Formula; Symmetry; System; Method; Remark; Result
ZrPdSn; P63/mmc; -; PBEsol; -; "near-Fermi-level density of states (DOS, window half-width ≈ 0.2 eV) 0.669 states/eV per atom; ΔE (vs. F4̄3m phase) 95.75 meV atom⁻¹"
AuNi₂Pt₃; P4/mmm, no. 123; under 5 GPa pressure; LDA; -; "near-Fermi-level density of states (DOS, window half-width ≈ 0.2 eV) 1.504 states/eV per atom; spin polarisation near the Fermi level -17.17 %; largest local magnetic moment (spin contribution) 0.435 μB"
Ni₅Ta; Cmmm, no. 65; -; mBEEF; -; near-Fermi-level density of states (DOS, window half-width ≈ 0.2 eV) 0.836 states/eV per atom
AgCu2Al; P4/mmm; -; r²SCAN; -; "near-Fermi-level density of states (DOS, window half-width ≈ 0.2 eV) 0.268 states/eV per atom; average band velocity magnitude at E_F 11.25 10⁵ m/s; directionally averaged bare plasma frequency 8.744 eV; ω_p (basal plane) 8.652 eV; ħω_p,c 8.923 eV; orientationally averaged ρλ figure of merit 7.845 10⁻¹⁶ Ω m²"
HfAgSb; P4/nmm, no. 129; -; r²SCAN; -; near-Fermi-level density of states (DOS, window half-width ≈ 0.2 eV) 0.545 states/eV per atom
AlGaTi; P6̄m2, no. 187; -; PBEsol; -; "near-Fermi-level density of states (DOS, window half-width ≈ 0.2 eV) 0.975 states/eV per atom; average band velocity magnitude at E_F 2.537 10⁵ m/s; directionally averaged bare plasma frequency 3.968 eV; ω_p (basal plane) 3.522 eV; ħω_p,c 4.735 eV; orientationally averaged ρλ figure of merit 11.39 10⁻¹⁶ Ω m²"
TiTaSi; I4/mmm, no. 139; -; HSE06; -; "near-Fermi-level density of states (DOS, window half-width ≈ 0.2 eV) 0.410 states/eV per atom; VRH shear modulus G 97.03 GPa; VRH-averaged elastic modulus E 248.7 GPa; C11 259.6 GPa; C12 169.1 GPa; C13 118.6 GPa"
Nb₂Ta; Cmmm, no. 65; -; LDA (VWN); -; near-Fermi-level density of states (DOS, window half-width ≈ 0.2 eV) 1.490 states/eV per atom
Ru₂SrS₄O₂; C2, no. 5; (001) plane strained biaxially by +2%; AM05; -; near-Fermi-level density of states (DOS, window half-width ≈ 0.2 eV) 0.474 states/eV per atom
CaYC4; Cmmm; +3% uniaxial strain along [001], other dimensions held; LDA; -; near-Fermi-level density of states (DOS, window half-width ≈ 0.2 eV) 0.164 states/eV per atom
CuAu₃; I4/mmm, no. 139; -; HSE06; -; "near-Fermi-level density of states (DOS, window half-width ≈ 0.2 eV) 0.213 states/eV per atom; average band velocity magnitude at E_F 14.17 10⁵ m/s"
BaNiSn2Ge; I4mm; on the lattice of SrNiSn2Ge; r²SCAN; -; "near-Fermi-level density of states (DOS, window half-width ≈ 0.2 eV) 0.323 states/eV per atom; directionally averaged bare plasma frequency 4.003 eV; ω_p (basal plane) 4.223 eV; ħω_p,c 3.520 eV; orientationally averaged ρλ figure of merit 20.71 10⁻¹⁶ Ω m²; basal-plane ρλ 19.00 10⁻¹⁶ Ω m²"
Mn₄Fe; I4/m, no. 87; -; TM; "not the ground state; doubtful"; near-Fermi-level density of states (DOS, window half-width ≈ 0.2 eV) 1.549 states/eV per atom
Al₂Hf; P6/mmm, no. 191; lattice parameters set to YAl₂ values; PBEsol+SOC; -; near-Fermi-level density of states (DOS, window half-width ≈ 0.2 eV) 0.480 states/eV per atom
InSc₂Mg; Fm3̄m, no. 225; -; HSE06; -; "near-Fermi-level density of states (DOS, window half-width ≈ 0.2 eV) 0.537 states/eV per atom; average band velocity magnitude at E_F 3.976 10⁵ m/s"
B1 titanium carbide; -; -; LDA; -; "near-Fermi-level density of states (DOS, window half-width ≈ 0.2 eV) 0.153 states/eV per atom; average band velocity magnitude at E_F 5.516 10⁵ m/s"